Computed values

Q: What does RPBE ΔSCF on r2SCAN+rVV10 geometries give for a surface Mo atom (bonded to H and 10 Mo; level with the adsorbate-free surface's top heavy atom; one of 3 alike) beside reacted HBr (split into Br (on Mo) and H (on Mo)) on clean (110) surface of molybdenum (θ = 0.89 nm⁻²) (remark: other products may be lower)?
A: The Mo 3d5/2 core-level binding energy relative to EF (calibrated against one experimental peak) is 227.72 eV and the Mo 3d5/2 CLS relative to the substrate component is -0.17 eV.

Q: What does rev-vdW-DF2 give for F in place of one Ni atom 5.0 Å below the Ni/Si-terminated NiSi(010) surface (axes b < a < c, F relaxes off the site)?
A: The vertical offset of F above the highest atoms of the clean substrate is -5.33 Å, the shift of F from its lattice site is 0.97 Å, the closest fluorine–silicon contact distance is 1.83 Å, the F Bader charge is -0.98 e and the maximum host-atom displacement Δr_max is 0.33 Å.

Task: estimate the rev-vdW-DF2 result for the reaction tmm* → CH2C(CH)CH2* + H* on Mo/N-terminated β-Mo2N(001) (tmm: trimethylenemethane) (remark: not checked against measurements; the program warned about an electronic state).
Answer: ΔEr (each adsorbed species calculated separately) -0.02 eV

Q: What does LAK on r2SCAN geometries give for an O atom (bonded to 2 In and 2 Zn; 2.63 Å from the defect) at interstitial H (charge +1; as a hydroxyl; nearest metals Zn at 2.6 Å, Zn at 2.6 Å, In at 2.6 Å, Zn at 2.8 Å and Zn at 2.8 Å) in a-In–Ga–Zn–O with cation ratio In:Ga:Zn = 5:1:6 (remark: such values missed their lab check; a learned potential made the glass; includes a lasting rearrangement of the glass)?
A: The electric quadrupole coupling constant C_Q of the O-17 nucleus is 1.96 MHz.

Task: estimate the scalar-relativistic CCSD(T) result for an isolated pair of neutral B and I atoms (lowest electronic state found, relative to the separate atoms) (remark: not checked against measurements).
Answer: E_int at R = 1.1 Å 39.02 eV, E_int at R = 1.2 Å 24.54 eV, E_int at R = 1.3 Å 14.58 eV, E_int at R = 1.4 Å 7.846 eV, E_int at R = 1.5 Å 3.372 eV and E_int at R = 1.6 Å 0.457 eV

Task: estimate the transition-state theory on RPBE//r2SCAN+rVV10 result for the reaction H* + H* → H2(g) (recombinative desorption) at neighbouring atoms of two dimers in one row (Si-H and Si-H) on otherwise clean silicon(001)-2×1 with one antimony atom in the nearest like top site not bonded to the site (2.36 nm² surface cell) (remark: r2SCAN+rVV10 missed its lab check on barriers; a bare dimer is flat rather than buckled in some state).
Answer: log10 of the rate constant in s⁻¹ at 400 °C -1.2, log10 of the rate constant in s⁻¹ at 600 °C 2.3, log10 of the rate constant in s⁻¹ at 800 °C 4.5 and log10 of the rate constant in s⁻¹ at 1000 °C 6.1

Task: estimate the HSE06-D3(BJ)//r2SCAN+rVV10 result for the etch step (*Ge)3GeCl + Cl(g) → (*Ge)2GeCl2 + *Ge• (Cl• breaking the Ge-Ge back bond) on Ge(111) with one Cl on each top Ge atom (1.25 nm² surface cell) (remark: not checked against measurements; without the halogen atom's spin-orbit coupling).
Answer: binding energy of the reactant on the surface before reaction (negative if bound) -0.21 eV

Task: estimate the DFT (LDA) result for a perovskite SrHfO3 supercell of 8 formula units with 1 Hf replaced by Al and 1 H added interstitially (0 K clamped monodomain response, lowest-energy atomic arrangement found, zero-stress geometry in P1, axes apc ≤ bpc ≤ cpc) (remark: not checked against measurements; the cell is polar, so this may be a frozen ferroelectric's response).
Answer: ΔD/(ε0 ΔE) along c between E = ±1 MV/cm 33.2, ΔPc at 1 MV/cm (E ∥ c, stiffer sense) 2.85 μC cm⁻², charged energy density at 1 MV/cm along c, in the less polarisable sense 1.42 J/cm³, induced polarization at 1 MV/cm in the softer direction along the c axis 2.86 μC cm⁻² and dielectric energy storage density at 1 MV/cm along the more polarizable of the +c and −c directions 1.43 J/cm³

Q: What does ωB97X-D3(BJ) give for the reactant complex of the gas-phase ligand exchange IrF6 + AlH3 → IrHF5 + AlH2F (quartet) (remark: a structure keeps a stray imaginary mode)?
A: The scissile Ir–F bond distance is 2.01 Å, the Mayer bond order of the reaction's scissile Ir–F bond is 0.44, the scissile Al–H bond distance is 1.56 Å, the Mayer bond order of the reaction's scissile Al–H bond is 0.97, the Ir-H internuclear distance for the bond formed in going from reactants to products is 3.94 Å and the Ir-H MBO (bond formed on reaction) is 0.00.

Task: estimate the RPBE//r2SCAN+rVV10 result for the reaction Sn(CH3)* + F* + CH4(g) → Sn(CH3)2* + HF(g) at a top Sn atom (originally bonded to 6 F) on SnF4(001) surface (1.65 nm² surface cell) (remark: not checked against measurements; a state may be metastable).
Answer: ΔE of ligand uptake 2.27 eV

Task: estimate the ωB97M-V/C-PCM//B3LYP-D4 with no outer waters result for the aqueous half-reaction [Au(OH)3(H2O)] + 2 H⁺ + 2 e⁻ ⇌ [Au(OH)(H2O)] + 2 H2O (remark: the same calculation in ωB97M-V/SMD missed its lab check).
Answer: standard reduction potential vs. SHE 1.36 V

Task: estimate the r2SCAN+rVV10 result for an inhibitor layer of (tert-butyl)(dimethylamino)dimethylsilane (bound by SiMe2(tBu)(NMe2) + H* → SiC6H15* + C2H7N) on amorphous SiO2 with 4.1 OH per nm² (1.45 nm² cell, 0.7 molecules per nm²) (remark: one patch of a glass that a learned potential made; the slab has a lower form).
Answer: average Si-O bond length to the surface 1.65 Å, average total Bader charge of the largest chemisorbed fragment of a molecule 0.90 e and supercell dipole moment change from the uninhibited surface, positive when the positive end points to the vacuum 0.18 e Å

Task: estimate the transition-state theory on r2SCAN+rVV10 (no better than guessing on published processes) result for the initial uptake of bis(ethylcyclopentadienyl)ruthenium after the inhibitor butanoic acid (100 Pa; a full layer wherever it stays) on clean Ru(0001) vs. a-Si3N4, σ(NH2) = 4.3 nm⁻², σ(NH) = 4.3 nm⁻² (precursor pressure at the surface 10 Pa) (remark: this method missed its lab check on sticking probabilities; first steps on ideal surfaces, not a film's selectivity; one patch of a glass that a learned potential made; the slab has a lower form; this approach missed its lab check on selectivity; uptake on Ru(0001) is rough; uptake on Si3N4 may be too low).
Answer: log10(R_Ru(0001)/R_Si3N4) for uptake at 150 °C 22.2 and log10(R_Ru(0001)/R_Si3N4) for uptake at 250 °C 17.9

Q: What does HSE06-D3(BJ)//r2SCAN+rVV10 with a ωB97M-V cluster correction give for the etch step (*Ge)SiCl3 + *Ge-Cl → *Ge-*Ge + SiCl4(g), where the two that stay were already bonded before the step (SiCl4 leaving, with a neighbour's Cl; once the site has reacted with 2 HCl) on chlorine-passivated Si0.5Ge0.5(100)-2×1 surface with a single Cl bonded to every dimer atom (initial d(Si-Cl) = 2.03, 2.03, 2.04 Å and d(Si-Ge) = 2.43 Å at the reacting Si, 2.43 Å bond broken, cell area 1.22 nm²) (remark: r2SCAN+rVV10 missed its lab check on barriers; includes the strain of a crowded layer; one random arrangement of the alloy)?
A: The forward barrier height ΔE‡ is 1.34 eV.

Q: What does scalar-relativistic r2SCAN give for a free pair of neutral sodium and yttrium atoms (spin-polarized (unrestricted), lowest state found)?
A: The net number of unpaired spins at a separation of 0.2 Å is 0.00, the net number of unpaired spins at a separation of 0.25 Å is 0.00, the net number of unpaired spins at a separation of 0.3 Å is 0.00, the net number of unpaired spins at a separation of 0.35 Å is 0.00, the net number of unpaired spins at a separation of 0.4 Å is 0.00 and the net number of unpaired spins at a separation of 0.45 Å is 0.00.

Task: estimate the r2SCAN+rVV10 result for one Bi atom on free-standing monolayer GaS with one S vacancy in the upper face (where it lands from below) (remark: this method missed its lab check).
Answer: signed height from the midplane of the layer, positive above -5.51 Å

Task: estimate the DFT-r2SCAN result for interstitial C next to interstitial N in 4H-SiC [P63mc] (4H polytype, charge -1, C1 symmetry, atom: the defect's N, with 1 C and 2 Si as neighbours).
Answer: Einstein wavenumber ν̃_E in the stiffest direction with the remaining atoms held fixed 1157 1/cm, Einstein-oscillator wavenumber ν̃_E for one atom vibrating along its second-stiffest axis in an otherwise rigid lattice 774 1/cm and Einstein wavenumber along the softest principal axis (all other atoms fixed) 354 1/cm

Task: estimate the RPBE result for the Te_Cu substitutional defect at the Σ5(210)[001] STGB in fcc Cu (0 K tensile test normal to the GB at fixed cross section, one Te solute per 0.14 nm² of GB, bicrystal model with 30 sites, 3.6 Å smallest width and 12 Å GB spacing, elongation relative to the clean bicrystal, tension positive) (remark: not fully relaxed).
Answer: normal stress σn (ε = 15.75%) 4.9 GPa, normal stress σn (ε = 16.5%) 4.8 GPa and normal stress σn (ε = 18%) 4.5 GPa

Task: estimate the r2SCAN+rVV10 result for an O atom (bonded to C, and to 2 W of the surface; one of 2 alike) of intact adsorbed Mo(CO)6 on bare W(110) (coverage 0.88 per nm²) (remark: at best metastable, as a reacted form is lower).
Answer: bond length d(O-C) 1.37 Å, shortest O–W bond length to the surface 2.13 Å, largest O(adsorbate)–W(surface) bond distance 2.25 Å and vertical offset Δz from the highest non-H atom of the pre-adsorption surface 1.7 Å

Task: estimate the r2SCAN+rVV10 result for wurtzite Al0.75Sc0.25N with 16.7% La on the cation sublattice ((0001)-oriented film at +3% biaxial strain, single Al28Sc12La8N48 special quasirandom structure) (remark: not checked against measurements).
Answer: static dielectric tensor component ε11 = ε22 at constant strain (3 ∥ c) 13.44 and εzz (static, z ∥ c) at constant strain 17.34

Q: What does DFT-r2SCAN give for an O atom (bonded to 2 In and 2 Zn; 3.43 Å from the defect) at interstitial H (charge -1; as a hydroxyl; nearest metals Ga at 2.4 Å, In at 2.6 Å, In at 2.7 Å, Zn at 3.3 Å and In at 3.6 Å) in a-In–Ga–Zn–O with cation ratio In:Ga:Zn = 3:1:2 (remark: such values missed their lab check; a learned potential made the glass; it may ionize in a larger cell; metals trap two of the electrons, and in HSE06 such forms are almost never as stable as charge +1)?
A: The electric quadrupole coupling constant C_Q of the O-17 nucleus is 2.00 MHz and the asymmetry ηQ of the quadrupole coupling tensor is 0.61.

Task: estimate the ωB97M-V/SMD//B3LYP-D4 result for the aqueous oxidation of the Ga-As bond of Ga(OH)2(H2O)-AsH2 (a cluster model of GaAs) by H2O2 with H3O⁺ (3 further explicit waters, etchant at 1 mol/L, its parts already together, multistep oxidation) (remark: this method missed its lab check; probably too high, as this functional overestimates saddles with a long O-O bond; includes the metal's uptake of water; the metal may hold too few waters).
Answer: electronic energy of the first transition state relative to the separated reactants (As-O forms, O-O breaks and H transfer) 27.8 kJ/mol

Q: What does rev-vdW-DF2 give for Ti(N(CH3)2)Cl2 adsorbed on Al-terminated Al3Ti(110)?
A: The shortest adsorbate-surface Ti-Ti bond length is 2.75 Å, the smallest bond length between Ti of the adsorbate and Al of the surface is 2.83 Å, the smallest bond length between N of the adsorbate and Al of the surface is 2.00 Å, the smallest bond length between Cl of the adsorbate and Al of the surface is 2.44 Å, the d_Ti–N of the adsorbed species is 2.09 Å and the d_C–N of the adsorbed species is 1.48 Å.

Task: estimate the ωB97M-V/SMD//B3LYP-D4 with no outer waters result for [Ru(C4H5NO4)(H2O)3]⁺(aq) (octahedral, doublet, ligand bound by 1 amine N and 2 carboxyl O; ligand, in any protonation state: iminodiacetate).
Answer: Ru-O(carboxyl) bond order (Wiberg) 0.53, Wiberg index of the ruthenium–amine nitrogen bond 0.47, smallest Wiberg bond order among the Ru–OH2 bonds 0.26 and max. WBI(Ru–OH2) 0.32

Task: estimate the RPBE//r2SCAN+rVV10 result for the reaction GaCl3(g) → GaCl2* + Cl* (dissociative adsorption; GaCl2 goes to the P atom and Cl to the In atom) at the two atoms of one dimer (bare In and bare P) on (2×4) mixed-dimer phase of the bare InP(001) surface (2.77 nm² surface cell) (remark: not checked against measurements).
Answer: pre-reaction adsorption energy, negative when bound -1.31 eV and product energy referenced to the separated reactants -0.96 eV

Task: estimate the DFT-PBEsol result for a 4-atom Sb cluster on a free monolayer of MoS2, with one top S in 16 missing (lowest form found, unreacted with the surface) (remark: the same calculation in r2SCAN+rVV10 missed its lab check; each separated part has a vacancy of its own; a cluster changed between flat and heaped in this method; the flat form isn't level).
Answer: binding energy per atom relative to isolated adatoms (positive = bound) -0.74 eV, single-atom removal energy, referenced to an isolated adatom on the surface -0.22 eV and dissociation energy into adsorbed 2-atom and 2-atom clusters 0.80 eV

Task: estimate the rev-vdW-DF2 result for an ordered monolayer of the phosphonic acid C8H19O3P (R-PO(OH)2 → RPO3* + H2, R = octyl) on clean TiN(100) surface (3.2 molecules/nm², 2 per cell) (remark: this kind of calculation missed its lab check; such tilts were far too large).
Answer: mean chain tilt from the substrate normal 55 deg

Task: estimate the B2GP-PLYP-D3(BJ)//ωB97X-D3(BJ) result for the dissociative attachment of a free electron to IrBr(CO)3 (gas phase, products Ir(CO)3⁻ and Br) (remark: not checked against measurements).
Answer: 0 K thermochemical threshold energy 0.76 eV

Q: What does HISS give for interstitial Ag in beta-Si3N4 [#176] (total spin moment of 0 μB in the +1 charge state and 1 μB in the 0 charge state) (remark: such barriers missed their lab check, and real ones can be far lower)?
A: The classical electron capture barrier at charge +1 from the configuration coordinate diagram is 0.11 eV and the electron capture barrier from Marcus theory (initial charge state +1) is 0.08 eV.

Task: estimate the RPBE ΔSCF on r2SCAN+rVV10 geometries result for a surface Ru atom (bonded to H and 9 Ru, and to O of the adsorbate; level with the adsorbate-free surface's top heavy atom) beside intact adsorbed O3 on 1 ML H(fcc)/Ru(0001) (θ = 0.99 nm⁻²) (remark: at best metastable, as a reacted form is lower; a bond of the surface opens).
Answer: Ru 3d5/2 core-level binding energy relative to EF (calibrated against one experimental peak) 280.08 eV and Ru 3d5/2 CLS relative to the substrate component 0.08 eV

Q: What does ωB97M-V//ωB97X-D3(BJ) give for ZrCl3(OCH2CF3)⁻(g) → ZrCl3⁻(g) + OCH2CF3(g) (remark: not checked against measurements; a ground state's spin is unsure)?
A: The fragmentation energy at 0 K is 4.91 eV.

Q: What does r2SCAN+rVV10 with PBEsol's Born charges and ε∞ give for rutile TiO2 with 2 Al for Ti and 1 O vacancy in 8 formula units (lowest arrangement found, (001) film at 0% biaxial strain, space group Cm, the ideal rutile cell's axes a ≤ b, single domain at 0 K and fixed strain) (remark: this method missed its lab check; undoped rutile TiO2 comes out much too soft)?
A: The smallest principal value of the zero-frequency dielectric tensor is 28.0, the intermediate principal value of the static permittivity tensor is 30.2 and the maximum static dielectric eigenvalue ε_max is 67.8.